P substituting for Ru at the Σ5 (210)[001] symmetric tilt grain boundary in RuAl with the CsCl structure, substitutional at the most compressed Ru site, one solute per 1.19 nm² / r2SCAN (remark: not checked against measurements) / solute binding energy relative to a substitutional site in bulk RuAl, negative if bound: -0.03 eV